{"compound": "HgCdSi2As4", "space_group": "I-4", "system": "(102) surface", "method": "r2SCAN", "surface energy [J/m2]": 0.6}
{"compound": "hexagonal Ge2Sb2Te5", "space_group": "P-3m1", "method": "HSE06", "calculated band gap [eV]": 0.4, "measured": "optical gap 0.5 eV (hexagonal)"}
{"compound": "Cs2Cd3Te4", "space_group": "Pnma", "method": "HSE06", "calculated band gap [eV]": 2.5, "measured": "Cs2Cd3Te4 (Ibam): band gap 2.45 eV (single crystal, direct, undoped)"}
{"compound": "Mg2RhIrO6", "space_group": "R3", "method": "r2SCAN", "density [g/cm³]": 7.06, "energy above competing phases [meV/atom]": 90, "cohesive energy [eV/atom]": 4.99, "states at Fermi level [per eV per atom]": 0.29}
{"compound": "AgFeS2", "space_group": "I-42d", "method": "HSE06", "birefringence at 248 nm on HSE06's bands": 0.085, "refractive index at 248 nm on HSE06's bands": 1.59}
{"compound": "SbNOF8", "space_group": "P1", "system": "no spin", "method": "r²SCAN+rVV10", "density [g/cm³]": 3.39, "cohesive energy [eV/atom]": 3.23}
{"compound": "Sr5Ge2N6 (11-2)", "space_group": "C2/c", "method": "r2SCAN", "surface energy [J/m2]": 0.9}
{"compound": "cubic BaMoO3", "method": "r2SCAN", "ratio of the second-greatest to the greatest of the three principal plasma energies": 0.37, "share of sunlight that a flat surface absorbs [%]": 51, "transmittance of daylight through a film 200 nm thick [%]": 1, "plasmonic quality −ε1/ε2 at 555 nm": 1.16, "reflectance at 555 nm [%]": 51}
{"compound": "Ta3WOs (105)", "space_group": "I4mm", "method": "r2SCAN", "surface energy [J/m2]": 3.0}
{"compound": "BaNi2Ge2 (105)", "space_group": "I4/mmm", "system": "no spin", "method": "r2SCAN", "work function [eV]": 2.9}
{"compound": "Pb3As2", "space_group": "R-3m", "method": "optB86b-vdW", "volume [Å³/atom]": 29}
{"compound": "HgSb2", "space_group": "P-3m1", "method": "r²SCAN+rVV10", "spin polarisation of the current, negative for the minority spin [%]": 0.00, "root-mean-square Fermi velocity [10⁵ m/s]": 10.50, "lowest plasma frequency of any direction [eV]": 5.47, "resistivity times mean free path [10⁻¹⁶ Ω m²]": 16.8, "resistivity times mean free path, along the best axis [10⁻¹⁶ Ω m²]": 14.7, "resistivity times mean free path, along the worst axis [10⁻¹⁶ Ω m²]": 18.1}